Simulation summary

A C atom (in C5CrO5; bonded to O and Cr; C-O 1.15 Å, C-Cr 1.89 Å; one of 4 alike) of the adsorbed product of the step Cr(CO)6 → Cr(CO)5* + CO on α-cristobalite SiO2(101) with 4.9 single silanols per nm² (coverage 0.61 per nm²) was studied in r2SCAN+rVV10 (remark: the product may have lower forms), where its z − z(top heavy atom of the adsorbate-free surface) equals 1.1 Å.
An N atom (in C8H24N4Ta; bonded to 2 C and Ta; N-C 1.45 to 1.46 Å, N-Ta 1.97 Å) of reacted Ta(NMe2)5 (split into C8H24N4Ta (on Ge) and C2H6N (on Ge)) on clean Ge(100)-p(2×2) surface with asymmetric dimers (surface coverage 0.78 nm⁻²) was studied in r2SCAN+rVV10 (remark: other products may be lower), where its z − z(top heavy atom of the adsorbate-free surface) equals 2.8 Å.